compound	symmetry	system	theory	remark	result
orthorhombic Pb2SnSSe2	Imm2	(1 0 0) slab, 8.5 Å film	GGA-PBEsol	-	ionization energy 4.45 eV
orthorhombic Na2SnBr4	Cmmm	Sn-site Tl, 1 in 4	r²SCAN	-	substitution energy E_sub 0.42 eV
rhombohedral Ba4Zn2In	R-3m	-	HSE	doubtful: it includes the strain energy of another functional's geometry	heat of formation -0.20 eV per atom
Zr4InGeN2	P-6m2	(11-20) surface, 4.9 Å film	r2SCAN+SOC	-	calculated band gap 0.00 eV
tetragonal LaRuCoB2	I-4m2	(1 0 0) slab, 7.5 Å film	HISS+SOC	-	density of electronic states g(E) within roughly 0.2 eV on either side of the Fermi level 0.344 states/eV per atom
CdZn2S2Se	P63mc	neutral Se vacancy, 48-atom cell, from the pure elements	r²SCAN	-	defect formation enthalpy ΔH_f 3.63 eV
tetragonal HfZr2Ti2N5	I4mm	neutral vacancy on the Ti sublattice (site 1 of 2), 50-atom cell, from the pure elements	r2SCAN+SOC	doubtful: it includes the strain energy of another functional's geometry	defect formation enthalpy ΔH_f 1.93 eV
monoclinic In3GaNAs3	Cm	-	PET-OMat-S (machine-learned potential)	-	G_H 28.43 GPa; E_VRH 73.34 GPa; ν_H 0.290; empirically estimated Vickers hardness 4.293 GPa; aggregate compressional wave velocity V_P 4.152 km s⁻¹; transverse acoustic velocity v_T in polycrystalline form 2.260 km s⁻¹